At the r²SCAN level, mode I cleavage on (111) in Cu (copper) [No. 225] (cut across the 2.06 Å interlayer gap) shows a density of broken bonds of 54.3 per nm² and a longitudinal elastic stiffness along the plane's normal of 285 GPa.
At the r²SCAN level, an ordered alloy with Ga substituting for 1 of 16 Si atoms in Si (elemental silicon) [No. 227] (charge-neutral Si15Ga cell with F-43m symmetry) shows a mean lattice constant a (of the host's cell) of 5.456 Å and a volume change per Ga atom (from the pure host) of 2.9 Å³.
At the ωB97M-V//ωB97X-D3(BJ) level, gaseous W(CO)4 (name: tetracarbonyltungsten) shows a root-mean-square radius of the extra electron's orbital in the relaxed anion of 2.2 Å.
According to rev-vdW-DF2, subsurface interstitial O under the Rh(100) surface (the most weakly bound atom of an adsorbed layer of 10.4 O atoms/nm² (6 per cell), with the others left on the surface, most stable site 2.15 to 4.3 Å deep) (remark: the layer reconstructs the surface, and other reconstructions may be lower) has a vibrational frequency of O in the fixed host (lowest of three modes) of 533 cm⁻¹, a vibrational frequency of O in the fixed host (middle of three modes) of 571 cm⁻¹ and a vibrational frequency of O in the fixed host (highest of three modes) of 580 cm⁻¹.
According to transition-state theory on optB88-vdW//r2SCAN+rVV10, the reaction O-H* + Hf(MeCp)2Me2 → O-Hf(MeCp)2Me* + CH4 (Hf(MeCp)2Me2 = dimethylbis(methylcyclopentadienyl)hafnium) at a full inhibitor layer of bis(dimethylamino)dimethylsilane (bound by SiMe2(NMe2)2 + H* → SiC4H12N* + C2H7N; 2.1 per nm²), less one molecule per cell, on a-SiO2 slab with 4.1 surface OH per nm² (supercell area 1.45 nm², p_gas = 10 Pa) (remark: not checked against measurements; one patch of a glass that a learned potential made; the reference layer relaxed to a lower form; the slab has a lower form; with estimated vibrations) has a Arrhenius activation energy of the reaction from the adsorbed state (250 °C) of 0.87 eV, a log10 of the rate constant of the reaction from the adsorbed state in s⁻¹ (250 °C) of 3.5, a log10 of the reverse rate constant in s⁻¹ (250 °C) of -9.1 and a log10 of the reaction probability per collision (250 °C) of -4.1.
At the rev-vdW-DF2 level, CHOH adsorbed on Si-terminated CoSi2(111) shows a net Bader charge on the adsorbate of -0.64 e, a work function change on adsorption (one adsorbate per 1.12 nm²) of -0.03 eV and a highest harmonic wavenumber of the adsorbate of 3508 cm-1.
According to r²SCAN, a C substitutional on O adjacent to H in an interstitial position in bixbyite indium sesquioxide [No. 206] (charge +1, C1 symmetry, atom: the defect's H, with 1 C and 1 In as neighbours) has a single-atom (Einstein) wavenumber (stiffest axis, with all other atoms held) of 2753 cm-1, a single-atom (Einstein) wavenumber (middle axis, with all other atoms held) of 1172 cm-1 and a single-atom (Einstein) wavenumber (softest axis, with all other atoms held) of 893 cm-1.
At the rev-vdW-DF2//r2SCAN+rVV10 level, the reaction Hf* + 4 F* + 3 HBr(g) → Hf vacancy + HfFBr3(g) + 3 HF(g) at a top Hf atom (originally bonded to 6 F) on amorphous-phase HfOF2 (cell area 1.39 nm²) (remark: r2SCAN+rVV10 missed its lab check on which materials etch; one site of one small amorphous model) shows an overall reaction energy per atom removed of 2.91 eV.
At the r2SCAN+rVV10//rev-vdW-DF2 level, the surface step CH3C(C)C(CH2)CH3(ads) → CH3C(C)C(CH)CH3(ads) + H(ads) on CsCl-structured RuSi(110) with mixed Ru/Si termination (remark: the same calculation in rev-vdW-DF2 missed its lab check) shows an activation barrier from the adsorbed reactant of 0.72 eV.
At the LAK on r2SCAN geometries level, an H on metal at an O vacancy holding one H (charge -1; with two electrons trapped on metals) in amorphous InGaZnO4 (cooled at 3 K/ps) (remark: such values missed their lab check, which had only other elements; a learned potential made the glass; some sites may ionize in a larger cell; some sites include a lasting rearrangement of the glass; most sites are probably less stable than at charge +1) shows a size of the quadrupole coupling C_Q of ²H (mean over the 4 sites where it's bonded to 2 In) of 0.057 MHz and a size of the quadrupole coupling C_Q of ²H (mean over the 3 sites where it's bonded to 1 In and 1 Zn) of 0.057 MHz.
At the CCSD(T)//PBE0-D3(BJ) level, the gas-phase reaction V(NtBu)(NMe2)3 → V(NtBu)H(NMe2)2 + MeN=CH2 (remark: not checked against measurements) shows a reaction enthalpy at 298 K of 177.3 kJ/mol.
According to HSE06 on r2SCAN+rVV10 geometries, Pca2₁ ZrO2 with 6.25% Sr on cation sites, compensated by vacancies on 3.12% of O sites (0 GPa, one Zr30Sr2O62 quasirandom supercell, lowest of the unconstrained ferroelectric switching paths found, 32 formula units) has a calculated band gap (at the transition state) of 5.19 eV.